HISS predicts that In3 Pd2 in P-3m1 has a D(E) averaged from about 0.4 eV below to about 0.4 eV above EF of 0.224 states/eV per atom.
r2SCAN gives Ga2 Mg1 Zn6 in Immm a D(E) averaged from about 0.4 eV below to about 0.4 eV above EF of 0.317 states/eV per atom.
HSE06 gives Ga replacing Ge (next to 2 Ge, 4 Hf and 3 Zr) in Ge2 Hf1 Zr1 in Pmc2_1 (1 out of 16) a D(E) averaged from about 0.4 eV below to about 0.4 eV above EF of 0.254 states/eV per atom.
r²SCAN+SOC gives Zn replacing Pt in La4 Pt1 in I4/m (1 out of 5) a D(E) averaged from about 0.4 eV below to about 0.4 eV above EF of 1.228 states/eV per atom.
r²SCAN+rVV10 gives a neutral vacancy on the Ni sublattice in Al3 Mg2 Ni1 in P6_3/mmc (36-atom supercell) a D(E) averaged from about 0.4 eV below to about 0.4 eV above EF of 0.317 states/eV per atom.
r2SCAN gives Si substituting for Ge in YNi2GeP in I4mm (1 in 5) a D(E) averaged from about 0.4 eV below to about 0.4 eV above EF of 0.483 states/eV per atom.
HSE06 gives a neutral vacancy on the Zn sublattice (site 2 of 3) in Mg2 Sr1 Zn9 in C2/m (36-atom supercell) a D(E) averaged from about 0.4 eV below to about 0.4 eV above EF of 0.257 states/eV per atom.
GFN1-xTB (tight binding) gives neutral S on the Se site (site 2 of 4) in Pt1 S1 Se1 in P3m1 (36-atom supercell) a D(E) averaged from about 0.4 eV below to about 0.4 eV above EF of 0.191 states/eV per atom.
SCAN predicts that S substituting for C in Hf2Ti2CN3 in P4/mmm (1 in 4) has a D(E) averaged from about 0.4 eV below to about 0.4 eV above EF of 0.378 states/eV per atom.
AM05 predicts that Cu4 Mg1 Sc1 in F-43m has a D(E) averaged from about 0.4 eV below to about 0.4 eV above EF of 0.506 states/eV per atom.
HSE06 gives neutral C on the N site (site 2 of 3) in C3 N4 Zr8 in C2/m (30-atom supercell) a D(E) averaged from about 0.4 eV below to about 0.4 eV above EF of 0.195 states/eV per atom.
PBEsol predicts that Ag2 Co3 Cu3 in P3m1 has a D(E) averaged from about 0.4 eV below to about 0.4 eV above EF of 0.712 states/eV per atom, a spin polarization around the Fermi energy of -53.40 % and a largest atomic spin magnetic moment of 1.639 μ_B.
HSE06 gives Al9 Cu1 Mo2 in P312 a D(E) averaged from about 0.4 eV below to about 0.4 eV above EF of 0.395 states/eV per atom.
PBEsol gives Pt2 Sc1 Zn3 in P6/mmm a D(E) averaged from about 0.4 eV below to about 0.4 eV above EF of 0.486 states/eV per atom.
r2SCAN gives alpha-TiCu4 a D(E) averaged from about 0.4 eV below to about 0.4 eV above EF of 0.534 states/eV per atom.
r²SCAN-L predicts that C3 In1 Ta4 in P6_3/mmc has a D(E) averaged from about 0.4 eV below to about 0.4 eV above EF of 0.287 states/eV per atom.
HSE06 gives a neutral Ar interstitial in Ag2 Au7 in P-31m (27-atom supercell) (remark: doubtful) a D(E) averaged from about 0.4 eV below to about 0.4 eV above EF of 0.239 states/eV per atom.
r2SCAN predicts that P replacing Te (site 1 of 3) in La2 Sb1 Te3 in P4/nmm (8.33% P doping) has a D(E) averaged from about 0.4 eV below to about 0.4 eV above EF of 0.243 states/eV per atom.
r2SCAN predicts that Pd substituting for Au in MgAuCu2 in I4/mmm (11.1% Pd) has a D(E) averaged from about 0.4 eV below to about 0.4 eV above EF of 0.283 states/eV per atom.
r2SCAN predicts that Al1 Ca3 O1 in Pm-3m has a D(E) averaged from about 0.4 eV below to about 0.4 eV above EF of 0.519 states/eV per atom, a modulus of rigidity (Hill average) of 27.35 GPa, a Hill-averaged Young's modulus of 70.35 GPa, an elastic stiffness c11 of 69.19 GPa, an elastic stiffness c12 of 47.72 GPa and an elastic stiffness c44 of 50.15 GPa.
r2SCAN gives Ga replacing Co (site 1 of 2) in Co4 Ni15 Pt1 in P4/mmm (12.5% Ga doping) a D(E) averaged from about 0.4 eV below to about 0.4 eV above EF of 1.030 states/eV per atom, a spin polarization around the Fermi energy of -70.27 %, a total spin moment ms of the cell of 35.26 μ_B and a largest atomic spin magnetic moment of 2.082 μ_B.
SG4 predicts that Hf4 Mg1 N5 in I4/m has a D(E) averaged from about 0.4 eV below to about 0.4 eV above EF of 0.204 states/eV per atom.
PBEsol predicts that Al1 Ca1 Mg1 in P-62m has a D(E) averaged from about 0.4 eV below to about 0.4 eV above EF of 0.538 states/eV per atom.
HSE12s+SOC gives Zn replacing Ir in D019 MoIr3 (1 out of 18) a D(E) averaged from about 0.4 eV below to about 0.4 eV above EF of 0.521 states/eV per atom.